Simulation summary

Q: What does r2SCAN give for a substitutional antimony impurity at the lead site (next to 6 Te) in Pb7S2Te5 [P-1, triclinic] (site fraction 1/14) (remark: doubtful)?
A: The substitution energy is 1.57 eV.